According to GGA-PBE, an alpha-Ta₂C(112̄0) slab (space group P3̄m1) (film thickness 4.6 Å) has a density of states within about 0.2 eV of the Fermi level of 0.754 states/eV per atom.
According to GGA-PBEsol, the (110) surface of Heusler TiRu2Al (space group Fm-3m) (17.0 Å film) has a density of states within about 0.2 eV of the Fermi level of 0.754 states/eV per atom.
At the GGA-PBEsol level, NiCu₃ (space group Pmmm) (remark: doubtful) shows a density of states within about 0.2 eV of the Fermi level of 0.533 states/eV per atom.
At the GGA-PBE level, a η-TiNi₃(0001) slab (space group P6₃/mmc) (film thickness 14.6 Å) (remark: doubtful) shows a density of states within about 0.2 eV of the Fermi level of 0.373 states/eV per atom.
According to PBE+D3(BJ), HfTiS2Se2 (space group Pm) (remark: doubtful) has a density of states within about 0.2 eV of the Fermi level of 0.128 states/eV per atom.
At the GGA-PBEsol level, a slab model of the (0001) surface of ReFe₃ (~10 Å thick ({0001} of the parent hexagonal lattice), outermost Fe replaced by Ru) (remark: doubtful) shows a density of states within about 0.2 eV of the Fermi level of 1.038 states/eV per atom.
At the r²SCAN level, a free-standing 2D crystal of CdI2-type PtSe₂ (5-layer) (remark: doubtful) shows a density of states within about 0.2 eV of the Fermi level of 0.145 states/eV per atom.
At the GGA-PBE level, a TiPdGe(101̄0) slab (space group P6̄2m) (film thickness 7.6 Å) (remark: doubtful) shows a density of states within about 0.2 eV of the Fermi level of 0.624 states/eV per atom.